DFT results

| formula | space group | system | functional | remark | mean electron mass [m_e] | experimental value |
|---|---|---|---|---|---|---|
| YLuO3 | P3m1 | - | LAK | doubtful | 0.52 | - |
| willemite-II Si3N4 | - | uniaxially strained by +1.2% along [111] | DFT-PBE | doubtful | 0.78 | Si3N4 (amorphous): electron mass 0.5 m_e (film, approximate value) |
| Al4SeS3 | P3m1 | on the lattice of Ga4SeS3 | PBE+D3(BJ) | - | 0.47 | - |
| MgGeC2N4 | C2/m | on the lattice of MgSnC2N4 | DFT-PBE | - | 0.45 | - |
| beta-quartz SiO2 | - | - | DFT-PBE | - | 0.52 | SiO2 (amorphous): electron mass 0.5 m_e (film, tunnelling effective mass, thermally grown thin oxide, Fowler-Nordheim tunnelling) |
| β-V2Zn2O7 | C2/m | uniaxially strained by -3.6% along [100] | DFT (r2SCAN) | - | 1.49 | - |
| AlIn3B2N6 | Cm | constrained to the Ga3AlB2N6 lattice | DFT (r2SCAN) | - | 0.40 | - |
| AlGaBN3 | Cm | - | rev-vdW-DF2 | - | 0.62 | - |
| BaSrTi2O6 | P4/mmm | -0.5% uniaxial strain along [001] | DFT-PBE | - | 0.60 | - |
| ordered AlP0.75As0.25 | I-42m | biaxially strained by +0.5% in the (001) plane | rSCAN | - | 0.31 | - |
| SnZnO2 | Imma | - | PBE+D3(BJ) | doubtful | 0.24 | - |
| ordered Ge0.5Si0.5O2 | P21 | biaxially strained by -3.6% in the (100) plane | DFT-PBE | - | 0.56 | - |